Calculated properties

* Fe$_3$Ni$_5$ (R-3m, No. 166), at p = 7.5 GPa: r²SCAN average DOS within approximately ±0.2 eV of the Fermi level 0.780 states/eV per atom, spin polarisation near the Fermi level -65.02 %, highest spin moment of any atom 2.866 Bohr magnetons
* Cu$_4$LaMg$_2$Sm (P-6m2, No. 187), +1% uniaxial deformation along [0001]: HSE average DOS within approximately ±0.2 eV of the Fermi level 0.517 states/eV per atom, spin polarisation near the Fermi level 18.22 %, highest spin moment of any atom 5.712 Bohr magnetons
* FO$_2$Pd (C222$_1$, No. 20): r²SCAN+SOC average DOS within approximately ±0.2 eV of the Fermi level 0.461 states/eV per atom
* Pd$_8$Rh (I4/mmm, No. 139), +0.75% isotropic strain within the (001) plane: r²SCAN average DOS within approximately ±0.2 eV of the Fermi level 2.099 states/eV per atom, elastic strain energy 0.656 meV per atom, mean biaxial stress (tension positive) 1.068 GPa
* BiErPd (F-43m, No. 216): HSE average DOS within approximately ±0.2 eV of the Fermi level 0.017 states/eV per atom, highest spin moment of any atom 2.986 Bohr magnetons
* Ba$_4$ClFN$_4$ (C2, No. 5): r²SCAN average DOS within approximately ±0.2 eV of the Fermi level 0.417 states/eV per atom
* hexagonal close-packed Ru, sheared by +1.12% between the [1-100] and [0001] axes: GGA-PBEsol average DOS within approximately ±0.2 eV of the Fermi level 0.790 states/eV per atom, Fermi-surface average of v$_F$ 6.596 10⁵ m/s, elastic strain energy 1.095 meV per atom, τ 2.339 GPa
* Pd$_2$PtSc (P4/mmm, No. 123): r²SCAN+SOC average DOS within approximately ±0.2 eV of the Fermi level 0.698 states/eV per atom
* WIr5Al4 (P4/mmm): HSEsol average DOS within approximately ±0.2 eV of the Fermi level 0.108 states/eV per atom
* Nb3Ru4Ti (I4/mmm): WC average DOS within approximately ±0.2 eV of the Fermi level 0.939 states/eV per atom
* AlGa$_2$Pt$_2$Sc (P-3m1, No. 164), lattice parameters set to MgScPt$_2$Ga$_2$ values: r²SCAN average DOS within approximately ±0.2 eV of the Fermi level 0.392 states/eV per atom
* B$_3$C$_2$Gd$_2$ (Cmmm, No. 65), -0.75% uniaxial deformation along [001]: r²SCAN+SOC average DOS within approximately ±0.2 eV of the Fermi level 0.263 states/eV per atom, highest spin moment of any atom 6.792 Bohr magnetons, largest magnitude of the atomic orbital moment μ$_L$ 0.008 Bohr magnetons
* Nb3Co2PtSi3 (P3m1): GGA-PBEsol average DOS within approximately ±0.2 eV of the Fermi level 0.599 states/eV per atom, spin polarisation near the Fermi level 30.03 %, highest spin moment of any atom 0.376 Bohr magnetons
* AlAsPSb (R3m, No. 160): r²SCAN average DOS within approximately ±0.2 eV of the Fermi level 0.316 states/eV per atom, Fermi-surface average of v$_F$ 10.01 10⁵ m/s
* PtPdSi (Amm2): GGA-PBEsol average DOS within approximately ±0.2 eV of the Fermi level 0.209 states/eV per atom
* AsFeTi (P-62m, No. 189): rSCAN (remark: doubtful: it relaxed to a cell whose proportions differ from the given one's by over 8%) average DOS within approximately ±0.2 eV of the Fermi level 0.734 states/eV per atom, spin polarisation near the Fermi level -20.10 %, highest spin moment of any atom 2.805 Bohr magnetons
* MnP-type TeZr (Pnma, No. 62), sheared by +1.5% between the [010] and [001] axes: HSE average DOS within approximately ±0.2 eV of the Fermi level 0.292 states/eV per atom
* GaNiRhZn (F-43m, No. 216), +2.4% isotropic strain within the (110) plane: GGA-PBEsol average DOS within approximately ±0.2 eV of the Fermi level 0.481 states/eV per atom, Fermi-surface average of v$_F$ 4.701 10⁵ m/s, elastic strain energy 10.76 meV per atom, mean biaxial stress (tension positive) 5.626 GPa
* In3AlN2As2 (Pmm2): GGA-PBEsol average DOS within approximately ±0.2 eV of the Fermi level 0.213 states/eV per atom
* MnCo7 (Fm-3m): r²SCAN average DOS within approximately ±0.2 eV of the Fermi level 0.627 states/eV per atom, spin polarisation near the Fermi level -58.29 %, highest spin moment of any atom 3.397 Bohr magnetons
* Se$_3$Ta$_2$ (P2$_1$/m, No. 11), +3% isotropic strain within the (001) plane: r²SCAN average DOS within approximately ±0.2 eV of the Fermi level 0.391 states/eV per atom, elastic strain energy 11.28 meV per atom, mean biaxial stress (tension positive) 2.845 GPa
* Ge$_4$NiOsY$_2$ (Amm2, No. 38): DFT-LDA average DOS within approximately ±0.2 eV of the Fermi level 0.539 states/eV per atom
* STi (P-6m2, No. 187), at p = 8 GPa: DFT-LDA average DOS within approximately ±0.2 eV of the Fermi level 0.172 states/eV per atom, Fermi-surface average of v$_F$ 2.302 10⁵ m/s
* AlCr$_2$V$_3$ (P4/mmm, No. 123): GGA-PBEsol average DOS within approximately ±0.2 eV of the Fermi level 0.786 states/eV per atom, Hill-averaged shear modulus G$_H$ 66.71 GPa, VRH Young's modulus 179.9 GPa, elastic constant C$_{11}$ 348.7 GPa, elastic constant C$_{12}$ 125.9 GPa, elastic constant C$_{13}$ 136.2 GPa
* WRu5Si4 (P4/mmm): MS-B86bl (remark: doubtful) average DOS within approximately ±0.2 eV of the Fermi level 0.240 states/eV per atom
* CdPb$_2$Te$_3$ (I4/mmm, No. 139): MS-PBEl average DOS within approximately ±0.2 eV of the Fermi level 0.143 states/eV per atom
* CoRhTi$_4$ (P4/mmm, No. 123): DFT-LDA average DOS within approximately ±0.2 eV of the Fermi level 0.726 states/eV per atom
* Co$_2$IrMo$_4$Rh (P4/mmm, No. 123): LDA (VWN) average DOS within approximately ±0.2 eV of the Fermi level 0.602 states/eV per atom
* Co$_6$FeMn (Cmmm, No. 65): DFT-LDA average DOS within approximately ±0.2 eV of the Fermi level 1.917 states/eV per atom, highest spin moment of any atom 0.001 Bohr magnetons
* BaNi$_2$Rh$_3$ (P6/mmm, No. 191): GGA-PBEsol average DOS within approximately ±0.2 eV of the Fermi level 1.251 states/eV per atom, Hill-averaged shear modulus G$_H$ 64.14 GPa, VRH Young's modulus 168.8 GPa, elastic constant C$_{11}$ 217.9 GPa, elastic constant C$_{12}$ 108.0 GPa, elastic constant C$_{13}$ 115.9 GPa
* In$_2$Pd$_4$Zr$_3$ (P-3m1, No. 164): HSE average DOS within approximately ±0.2 eV of the Fermi level 0.370 states/eV per atom
* Ag$_2$AuPt (R-3m, No. 166), +2.4% uniaxial deformation along [0001]: BEEF-vdW average DOS within approximately ±0.2 eV of the Fermi level 0.347 states/eV per atom, Fermi-surface average of v$_F$ 9.632 10⁵ m/s